Calculated properties

According to transition-state theory on ωB97M-V//r2SCAN+rVV10, the reaction [C4H9S]* + ZrCl4 → Cl* + [C4H9S]ZrCl3 at a full inhibitor layer of butanethiol (bound by BuSH + OH* → C4H9S* + H2O; 3.3 per nm²), less one molecule per cell, on amorphous HfO$_2$ surface with an OH density of 6.7 nm⁻² (1.19 nm² slab cell, gas phase at 10 Pa) (remark: not checked against measurements; from a constrained structure, not a true saddle; one patch of a glass that a learned potential made; with estimated vibrations) has a log10 of the surface reaction rate constant relative to the adsorbed state, k in s⁻¹, T = 250 °C of 7.6.

According to HSE06-D3(BJ)//r2SCAN+rVV10, the reaction Ge-H* + MoCl5 → Ge-Cl* + MoHCl4 on Ge(100)-(2×1), with one H on each dimer atom (1.28 nm² cell) (remark: r2SCAN+rVV10 missed its lab check on barriers; a lower path may exist) has an energy of the transition state with respect to the separated reactants of -0.55 eV.

At the transition-state theory on r2SCAN+rVV10 level, the reaction Al(iBu)3 → Al(iBu)2* + iBu* (Al(iBu)3 = triisobutylaluminium) at a full inhibitor layer of aniline (bound by aniline → C6H6N* + ½ H2; 1.9 per nm²) on bare Ru(0001) (1.57 nm² cell, gas at 10 Pa) (remark: not checked against measurements; an unconfirmed saddle; the product can fall back, so it assumes a further step that takes 1 s; with estimated vibrations) shows a log10 of the net turnover frequency in s⁻¹ at 150 °C, neglecting competing reactions of -9.5, a log10 of the net turnover frequency in s⁻¹ at 250 °C, neglecting competing reactions of -7.7 and a log10 of the net turnover frequency in s⁻¹ at 350 °C, neglecting competing reactions of -6.5.

At the transition-state theory on rev-vdW-DF2//r2SCAN+rVV10 level, dicarbonyl(methylcyclopentadienyl)(nitrosyl)molybdenum adsorbed on a full inhibitor layer of (dimethylamino)trimethylsilane (bound by SiMe3(NMe2) + H* → SiC3H9* + C2H7N; 2.8 per nm²), less one molecule per cell, on amorphous SiO$_2$ surface with an OH density of 4.1 nm⁻² (1.45 nm² surface unit cell) (remark: not checked against measurements; one patch of a glass that a learned potential made; the slab has a lower form; with estimated vibrations) shows an Arrhenius parameter E$_a$ of molecular desorption at 250 °C of 0.54 eV, a log10 of the molecular desorption rate constant in s⁻¹ at 150 °C of 11.4 and a log10 of the molecular desorption rate constant in s⁻¹ at 250 °C of 12.7.

At the transition-state theory on optB88-vdW//r2SCAN+rVV10 level, the reaction N-H* + Ru(dmbd)(CO)3 → N-Ru(CO)3(dmbd·H)* (Ru(dmbd)(CO)3 = tricarbonyl(2,3-dimethylbutadiene)ruthenium) on amorphous Si$_2$N$_2$O (1.7 NH$_2$/nm², 3.4 OH/nm², 3.4 NH/nm²) (1.18 nm² slab cell, gas phase at 10 Pa) (remark: r2SCAN+rVV10 missed its lab check on sticking probabilities; a lower path may exist; its edge-sharing tetrahedra may be unusually reactive; one patch of a glass that a learned potential made; the product can fall back, so it assumes a further step that takes 1 s; the slab has a lower form; with estimated vibrations) shows a log10 of the net turnover frequency in s⁻¹ at 150 °C, neglecting competing reactions of -20.4, a log10 of the net turnover frequency in s⁻¹ at 250 °C, neglecting competing reactions of -19.3, a log10 of the net turnover frequency in s⁻¹ at 350 °C, neglecting competing reactions of -18.5 and a log10 of the net turnover frequency in s⁻¹ at 450 °C, neglecting competing reactions of -18.0.

At the r2SCAN+rVV10 level, the reaction O-H* + Hf(MeCp)2Me2 → O-Hf(MeCp)2Me* + CH4 (Hf(MeCp)2Me2 = dimethylbis(methylcyclopentadienyl)hafnium) on H/O/TiN(111) with a full O layer on the next-layer N sites and an H:O ratio of 1:3, H sitting on O (1.62 nm² surface unit cell) shows a lower limit on the imaginary-mode wavenumber at the TS of 1025 1/cm and a ΔZPE‡ relative to the separated reactants of -0.07 eV.

According to rev-vdW-DF2//r2SCAN+rVV10, Mo(C6H6)2 adsorbed on wz-CoO(0001) with 5.7 bridging OH nm⁻², as a model of the native oxide on cobalt (1.40 nm² surface unit cell) (remark: not checked against measurements; a structure isn't fully relaxed; this method nearly closes the oxide's gap) has a non-dissociative adsorption energy (negative if bound) of -0.66 eV.

At the transition-state theory on rev-vdW-DF2//r2SCAN+rVV10 level, (diisopropylamino)silane adsorbed on a full inhibitor layer of butanethiol (bound by BuSH → C4H9S* + ½ H2; 6.1 per nm²), less one molecule per cell, on bare W(110) surface (1.48 nm² slab cell, gas phase at 10 Pa) (remark: not checked against measurements; the reference layer relaxed to a lower form; with estimated vibrations) shows a log₁₀ of the equilibrium fractional surface coverage of the undissociated molecule at 250 °C, reactions excluded of -10.0.

At the transition-state theory on rev-vdW-DF2//r2SCAN+rVV10 level, the reaction O-H* + MoO2Cl2 → O-MoO2Cl* + HCl at a full inhibitor layer of (dimethylamino)dimethyl(octyl)silane (bound by SiMe2(nOct)(NMe2) + H* → SiC10H23* + C2H7N; 2.7 per nm²) on amorphous Al$_2$O$_3$ surface with an OH density of 7.2 nm⁻² (1.11 nm² slab cell, gas phase at 10 Pa) (remark: not checked against measurements; an unconfirmed saddle; one patch of a glass that a learned potential made; the slab has a lower form; with estimated vibrations) shows a log10 of the net turnover frequency in s⁻¹ at 250 °C, neglecting competing reactions of -10.5, a log10 of the net turnover frequency in s⁻¹ at 400 °C, neglecting competing reactions of -8.6 and a log10 of the net turnover frequency in s⁻¹ at 550 °C, neglecting competing reactions of -7.3.

According to r2SCAN+rVV10, the reaction O-H* + Ru(tmm)(CO)3 → O-Ru(CO)3(tmm·H)* (Ru(tmm)(CO)3 = tricarbonyl(trimethylenemethane)ruthenium) at a full inhibitor layer of aniline (bound by aniline + OH* → C6H6N* + H2O; 4.3 per nm²), less one molecule per cell, on amorphous InGaZnO4 with 6.9 OH per nm² (1.16 nm² cell) (remark: one patch of a glass that a learned potential made; the slab has a lower form) has a TS bond length of the reacting H–C pair of 1.35 Å, a TS bond length of the reacting Ru–O pair of 2.19 Å, a TS bond length of the reacting O–H pair of 1.22 Å and a TS bond length of the reacting Ru–C pair of 3.15 Å.

According to optB88-vdW//r2SCAN+rVV10, bis(ethylcyclopentadienyl)ruthenium adsorbed on a full inhibitor layer of (dimethylamino)trimethylsilane (bound by SiMe3(NMe2) → SiC5H14N* + ½ H2; 1.9 per nm²), less one molecule per cell, on bare Cu(110) surface (1.08 nm² surface unit cell) (remark: not checked against measurements) has a non-dissociative adsorption energy (negative if bound) of -1.36 eV.

According to transition-state theory on r2SCAN+rVV10 (no better than guessing on published processes), the initial uptake of bis(cyclopentadienyl)ruthenium with no inhibitor on bare NiSi(010), in the setting Pnma, whose b is the shortest axis versus amorphous SiO2 with 4.1 OH per nm² (gas-phase precursor at a pressure of 10 Pa) (remark: this method missed its lab check on sticking probabilities; first steps on ideal surfaces, not a film's selectivity; one patch of a glass that a learned potential made; the slab has a lower form; this approach missed its lab check on selectivity; uptake on NiSi(010) may be too high) has an orders of magnitude in uptake-rate ratio, NiSi(010) over SiO$_2$, at 150 °C of 18.2, an orders of magnitude in uptake-rate ratio, NiSi(010) over SiO$_2$, at 250 °C of 14.6 and an orders of magnitude in uptake-rate ratio, NiSi(010) over SiO$_2$, at 350 °C of 12.2.

According to transition-state theory on rev-vdW-DF2//r2SCAN+rVV10, bis(ethylcyclopentadienyl)ruthenium adsorbed on a full inhibitor layer of (dimethylamino)trimethylsilane (bound by SiMe3(NMe2) → SiC5H14N* + ½ H2; 1.9 per nm²), less one molecule per cell, on bare Ir(111) (1.59 nm² cell) (remark: not checked against measurements; with estimated vibrations) has an Arrhenius parameter E$_a$ of molecular desorption at 250 °C of 1.00 eV, a log10 of the molecular desorption rate constant in s⁻¹ at 150 °C of 6.3, a log10 of the molecular desorption rate constant in s⁻¹ at 250 °C of 8.6 and a log10 of the molecular desorption rate constant in s⁻¹ at 350 °C of 10.1.

At the r2SCAN+rVV10 level, the reaction Si-H* + Ru(acac)2(CO)2 → Si-Ru(acac)(CO)2* + Hacac (Ru(acac)2(CO)2 = bis(acetylacetonato)dicarbonylruthenium) on Si(100)-(2×1):H with one H per dimer atom (2.36 nm² surface unit cell) (remark: not checked against measurements) shows a ΔE$_{rxn}$ (separated reactants → adsorbed products) of -0.69 eV, a reaction energy from the separated reactants to the separated products of -0.51 eV and an energy of desorption of the volatile product of 0.19 eV.

At the optB88-vdW//r2SCAN+rVV10 level, the reaction MoF6 → MoF4* + F* + F* at a full inhibitor layer of butanethiol (bound by BuSH → C4H9S* + ½ H2; 5.9 per nm²), less one molecule per cell, on bare Mo(110) surface (1.54 nm² surface unit cell) (remark: not checked against measurements; from a constrained structure, not a true saddle; the inhibitors move aside, over an unknown barrier) shows an energy of the transition state with respect to the separated reactants of -2.41 eV.

At the optB88-vdW//r2SCAN+rVV10 level, the reaction O-[C3H9Si]* + Hf(NMe2)4 → O-Hf(NMe2)3* + [C3H9Si]NMe2 (Hf(NMe2)4 = tetrakis(dimethylamido)hafnium) at a full inhibitor layer of (dimethylamino)trimethylsilane (bound by SiMe3(NMe2) + H* → SiC3H9* + C2H7N; 3.3 per nm²), less one molecule per cell, on Si$_{0.5}$Ge$_{0.5}$(100) terminated with OH on the Si atom and H on the Ge atom of every dimer, on alternate sides of the row (1.22 nm² surface unit cell) (remark: not checked against measurements; one random arrangement of the alloy) shows a ΔE$_{rxn}$ (separated reactants → adsorbed products) of 0.27 eV and a reaction energy from the separated reactants to the separated products of -0.39 eV.